crystal	space group	method	result
RhZrMg₂	No. 99	r2SCAN meta-GGA	n(Zr 4d) per atom summed over filled states 3.2; centre of gravity of the occupied Zr 4d states with respect to the Fermi energy -2.16 eV; n(Rh 4d) per atom summed over filled states 8.5; centre of gravity of the occupied Rh 4d states with respect to the Fermi energy -2.90 eV
GaCu₂Y₂	No. 71	r2SCAN meta-GGA	n(Y 4d) per atom summed over filled states 2.1; centre of gravity of the occupied Y 4d states with respect to the Fermi energy -2.06 eV; n(Cu 3d) per atom summed over filled states 9.7; centre of gravity of the occupied Cu 3d states with respect to the Fermi energy -3.46 eV; n(Ga 4s) per atom summed over filled states 1.2; centre of gravity of the occupied Ga 4s states with respect to the Fermi energy -6.70 eV
Cr₄Ti₂Si₃C₃	No. 15	r2SCAN meta-GGA	n(Ti 3d) per atom summed over filled states 2.9; centre of gravity of the occupied Ti 3d states with respect to the Fermi energy -2.95 eV; n(Cr 3d) per atom summed over filled states 5.2; centre of gravity of the occupied Cr 3d states with respect to the Fermi energy -2.87 eV; n(Si 3p) per atom summed over filled states 2.9; n(C 2p) per atom summed over filled states 3.2
Ni₂ZrGe₃	No. 139	r2SCAN meta-GGA	n(Ge 4p) per atom summed over filled states 2.9; centre of gravity of the occupied Ge 4p states with respect to the Fermi energy -4.12 eV
Pb₂As₂Po₅	No. 164	r2SCAN+rVV10	n(Pb 6s) per atom summed over filled states 1.9; centre of gravity of the occupied Pb 6s states with respect to the Fermi energy -8.08 eV; n(Pb 6p) per atom summed over filled states 2.0; centre of gravity of the occupied Pb 6p states with respect to the Fermi energy -3.08 eV; n(As 4s) per atom summed over filled states 1.9; centre of gravity of the occupied As 4s states with respect to the Fermi energy -10.64 eV
Fe₁₂Y₂As₇	No. 174	r2SCAN meta-GGA	n(Y 4d) per atom summed over filled states 2.4; centre of gravity of the occupied Y 4d states with respect to the Fermi energy -3.42 eV; n(Fe 3d) per atom summed over filled states 6.7; centre of gravity of the occupied Fe 3d states with respect to the Fermi energy -3.07 eV; n(As 4s) per atom summed over filled states 1.6; centre of gravity of the occupied As 4s states with respect to the Fermi energy -12.61 eV
Cs2Ag2ThS4	C2/m	r2SCAN+rVV10	n(Cs 5p) per atom summed over filled states 6.0; centroid of the occupied Cs 5p PDOS (E_VBM = 0) -8.52 eV; n(Ag 4d) per atom summed over filled states 9.8; centroid of the occupied Ag 4d PDOS (E_VBM = 0) -3.55 eV; n(Th 6d) per atom summed over filled states 2.3; n(Th 5f) per atom summed over filled states 0.7
Y3Cu3Ga	C2/m	r2SCAN meta-GGA	n(Ga 4p) per atom summed over filled states 2.8; centre of gravity of the occupied Ga 4p states with respect to the Fermi energy -2.21 eV
Cu₃CoP₄O₁₆	No. 6	r2SCAN+U	n(O 2p) per atom summed over filled states 5.0; centroid of the occupied O 2p PDOS (E_VBM = 0) -3.31 eV
Mg2PtAu4	I4/mmm	r2SCAN meta-GGA	n(Pt 5d) per atom summed over filled states 9.3; centre of gravity of the occupied Pt 5d states with respect to the Fermi energy -3.41 eV; n(Au 5d) per atom summed over filled states 9.8; centre of gravity of the occupied Au 5d states with respect to the Fermi energy -4.92 eV
SnZnNb₆	No. 65	r2SCAN meta-GGA	n(Nb 4d) per atom summed over filled states 4.3; centre of gravity of the occupied Nb 4d states with respect to the Fermi energy -1.92 eV; n(Zn 3d) per atom summed over filled states 9.9; centre of gravity of the occupied Zn 3d states with respect to the Fermi energy -7.10 eV; n(Sn 5s) per atom summed over filled states 1.2; centre of gravity of the occupied Sn 5s states with respect to the Fermi energy -8.60 eV
Rh3AgIn4	R-3m	r2SCAN meta-GGA	n(Rh 4d) per atom summed over filled states 8.5; centre of gravity of the occupied Rh 4d states with respect to the Fermi energy -2.28 eV; n(Ag 4d) per atom summed over filled states 9.7; centre of gravity of the occupied Ag 4d states with respect to the Fermi energy -5.74 eV; n(In 5s) per atom summed over filled states 1.0; centre of gravity of the occupied In 5s states with respect to the Fermi energy -6.81 eV
CoMnCaC₂	No. 119	r2SCAN meta-GGA	n(Mn 3d) per atom summed over filled states 5.8; centre of gravity of the occupied Mn 3d states with respect to the Fermi energy -3.08 eV; n(Co 3d) per atom summed over filled states 7.8; centre of gravity of the occupied Co 3d states with respect to the Fermi energy -2.64 eV; n(C 2p) per atom summed over filled states 3.5; centre of gravity of the occupied C 2p states with respect to the Fermi energy -4.46 eV
Nb₂Se₉	No. 2	r2SCAN+rVV10	n(Nb 4d) per atom summed over filled states 4.1; centroid of the occupied Nb 4d PDOS (E_VBM = 0) -2.70 eV; n(Se 4p) per atom summed over filled states 4.2; centroid of the occupied Se 4p PDOS (E_VBM = 0) -3.36 eV
NpEu₂SrO₆	No. 12	r2SCAN+U	n(Eu 5d) per atom summed over filled states 1.0; centre of gravity of the occupied Eu 5d states with respect to the Fermi energy -3.79 eV; n(Eu 4f) per atom summed over filled states 6.6; centre of gravity of the occupied Eu 4f states with respect to the Fermi energy -0.63 eV; n(Np 6d) per atom summed over filled states 1.6; centre of gravity of the occupied Np 6d states with respect to the Fermi energy -4.49 eV
N₂H₈P₂O₆F₂	No. 15	r2SCAN+rVV10	n(N 2p) per atom summed over filled states 3.8; centroid of the occupied N 2p PDOS (E_VBM = 0) -6.55 eV; n(H 1s) per atom summed over filled states 0.4; centroid of the occupied H 1s PDOS (E_VBM = 0) -6.96 eV; n(P 3p) per atom summed over filled states 1.1; centroid of the occupied P 3p PDOS (E_VBM = 0) -4.82 eV
NaMg₄As₃O₁₂	No. 122	r2SCAN meta-GGA	n(As 4s) per atom summed over filled states 0.5; centroid of the occupied As 4s PDOS (E_VBM = 0) -8.07 eV; n(As 4p) per atom summed over filled states 1.2; centroid of the occupied As 4p PDOS (E_VBM = 0) -4.44 eV; n(O 2p) per atom summed over filled states 5.2; centroid of the occupied O 2p PDOS (E_VBM = 0) -2.07 eV
VSr₃Si₂O₈	No. 164	r2SCAN+U	n(V 3d) per atom summed over filled states 3.5; centroid of the occupied V 3d PDOS (E_VBM = 0) -1.20 eV; n(Si 3p) per atom summed over filled states 0.9; centroid of the occupied Si 3p PDOS (E_VBM = 0) -6.42 eV; n(O 2p) per atom summed over filled states 5.2; centroid of the occupied O 2p PDOS (E_VBM = 0) -4.96 eV
In₅As₃Se₃	No. 25	r2SCAN+rVV10	n(In 5s) per atom summed over filled states 1.0; centroid of the occupied In 5s PDOS (E_VBM = 0) -6.10 eV; n(In 5p) per atom summed over filled states 1.6; n(As 4s) per atom summed over filled states 1.5; centroid of the occupied As 4s PDOS (E_VBM = 0) -10.83 eV; n(As 4p) per atom summed over filled states 3.8
alpha-plumbic oxide	-	r2SCAN meta-GGA	n(Pb 6s) per atom summed over filled states 0.9; centre of gravity of the occupied Pb 6s states with respect to the Fermi energy -6.65 eV; n(Pb 6p) per atom summed over filled states 0.9; centre of gravity of the occupied Pb 6p states with respect to the Fermi energy -2.93 eV; n(O 2p) per atom summed over filled states 4.9; centre of gravity of the occupied O 2p states with respect to the Fermi energy -1.66 eV
InAuCa₄	No. 11	r2SCAN meta-GGA	n(Au 5d) per atom summed over filled states 9.9; centre of gravity of the occupied Au 5d states with respect to the Fermi energy -4.80 eV; n(In 5s) per atom summed over filled states 1.7; centre of gravity of the occupied In 5s states with respect to the Fermi energy -5.10 eV; n(In 5p) per atom summed over filled states 3.6; centre of gravity of the occupied In 5p states with respect to the Fermi energy -1.05 eV
Ti5RhIr6	Immm	r2SCAN meta-GGA	n(Ti 3d) per atom summed over filled states 2.8; centre of gravity of the occupied Ti 3d states with respect to the Fermi energy -3.08 eV; n(Rh 4d) per atom summed over filled states 8.2; centre of gravity of the occupied Rh 4d states with respect to the Fermi energy -3.08 eV; n(Ir 5d) per atom summed over filled states 8.0; centre of gravity of the occupied Ir 5d states with respect to the Fermi energy -3.58 eV
Ta2NiAl	P4mm	r2SCAN meta-GGA	n(Ta 5d) per atom summed over filled states 4.1; centre of gravity of the occupied Ta 5d states with respect to the Fermi energy -2.15 eV; n(Ni 3d) per atom summed over filled states 8.9; centre of gravity of the occupied Ni 3d states with respect to the Fermi energy -2.41 eV; n(Al 3p) per atom summed over filled states 2.4; centre of gravity of the occupied Al 3p states with respect to the Fermi energy -3.99 eV
LiEu₂AlC₄N₈	No. 15	r2SCAN meta-GGA	n(C 2p) per atom summed over filled states 1.9; centroid of the occupied C 2p PDOS (E_VBM = 0) -7.82 eV; n(N 2p) per atom summed over filled states 4.0; centroid of the occupied N 2p PDOS (E_VBM = 0) -6.39 eV